Simulation summary

- MgHg3S4 [R3m], -1% uniaxial strain along [1-100]: HSE06 atomic volume 25 Å³/atom